First-principles data

* In3GaSb4 (Cm, monoclinic), S atom occupying a Sb lattice site (site 6 of 8), 1 in 24: r2SCAN (remark: doubtful) energy of substitution -0.44 eV
* In2Ga4Te5Se, Sb atom occupying a Te lattice site (site 3 of 5) in a sheet, 1 in 15: LDA (remark: doubtful: it includes the strain energy of another functional's geometry) energy of substitution 1.42 eV
* Sc7Te (Cmcm), Se substituting for Te, 1 in 4: r2SCAN energy of substitution -0.76 eV
* La3InO6 (Cmc21, orthorhombic), Fe atom occupying an In lattice site, 1 in 4: PBEsol energy of substitution 0.40 eV
* Pb2Sn4SSe5 (P1), Cl substituting for Se (site 3 of 5), 1 in 10: r2SCAN energy of substitution -0.09 eV
* Pt3In2 (P63/mmc, hexagonal), Tl atom occupying an In lattice site (site 2 of 3), 1 in 16: HSE06 energy of substitution 1.03 eV
* Cd2GeAs4 (Pnma, orthorhombic), Sb atom occupying a Cd lattice site, 1 in 8: mBEEF (remark: doubtful: it includes the strain energy of another functional's geometry) energy of substitution 1.66 eV
* andalusite (Al2SiO5), Ge atom occupying a Si lattice site, 1 in 4: HSE06 energy of substitution 3.70 eV
* laitakarite (Bi4Se3) (R-3m, rhombohedral), Lu atom occupying a Bi lattice site (3-fold site), 1 in 16: PET-OMat-S+D3(BJ) (machine-learned potential) energy of substitution -0.82 eV
* GaAlBi2 (R3m, rhombohedral), Sb atom occupying a Bi lattice site (next to 3 Al and 1 Ga), 1 in 14: PET-OMat-S (machine-learned potential) energy of substitution -0.44 eV
* GaAl3P4 (Pmm2), Sn substituting for Al (site 1 of 2), 1 in 12: PET-OMat-S (machine-learned potential) energy of substitution 1.43 eV
* Ta4Mo5 (I4/mmm, tetragonal), Hf atom occupying a Ta lattice site, 1 in 12: OFR2 (remark: doubtful: it includes the strain energy of another functional's geometry) energy of substitution 0.43 eV
* Y2LuScO6 (P-6m2, hexagonal), S atom occupying an O lattice site (next to 3 Lu), 1 in 18: GAM (remark: doubtful: it includes the strain energy of another functional's geometry) energy of substitution 4.57 eV
* 1T-ZrTe2, Ca atom occupying a Zr lattice site, 1 in 9: vdW-DF-cx (remark: doubtful: it includes the strain energy of another functional's geometry) energy of substitution 0.43 eV
* KSrSb (P63/mmc, hexagonal), Cs atom occupying a K lattice site, 1 in 16: HSE06 energy of substitution 0.40 eV
* ZrIrAs (P31m, trigonal), Ge atom occupying an As lattice site (next to 3 Ir and 6 Zr), 1 in 9: r2SCAN+rVV10 (remark: doubtful: it includes the strain energy of another functional's geometry) energy of substitution -0.10 eV